| Compound | Symmetry | Case | Theory | Remark | Density of states within about 0.4 eV of the Fermi level [states/eV per atom] |
|---|---|---|---|---|---|
| Mg3Ni2In2 | R-3m | - | PBEsol | - | 0.362 |
| TiIrCuAl | F-43m | Pt substituting for Ir, 1 in 8 | HSE06 | - | 0.531 |
| TiMo3Se8 | P-6m2 | neutral H interstitial, 36-atom cell | GFN1-xTB (tight binding) | doubtful: it relaxed to a cell whose proportions differ from the given one's by over 8% | 0.493 |
| Ti5Ga2Sn | Fmmm, no. 69 | neutral Ti-site vacancy (site 1 of 3), 32 atoms per supercell | BEEF-vdW | - | 1.197 |
| Hf3Zn3N | Fd-3m, no. 227 | - | vdW-DF | - | 0.595 |
| HfNb2Al2 | P4/mbm, no. 127 | Ge-on-Al substitution, 1 of 12 replaced | PBEsol | - | 0.614 |
| CaPt2ZnSi | P4/nmm, no. 129 | neutral Zn-site vacancy, 30 atoms per supercell | HSE06 | - | 0.371 |
| InSn3 | I4/mmm, no. 139 | - | LDA | - | 0.502 |
| TiNiP | Pnma, no. 62 | Pt-on-Ni substitution, 1 of 8 replaced | PBEsol | - | 0.661 |
| In3Au3PdSn2 | P3m1, no. 156 | neutral In-site vacancy (6-fold site), 36 atoms per supercell | vdW-DF-C09 | - | 0.382 |
| Cu8In3Sn | P3m1, no. 156 | neutral antisite In on the Cu sublattice (site 1 of 4), 36 atoms per supercell | r2SCAN+D3(BJ)-ATM | - | 0.248 |
| SrCa3Zn8 | Cm | neutral Zn vacancy (site 2 of 4), 36-atom cell | HSE06 | - | 0.451 |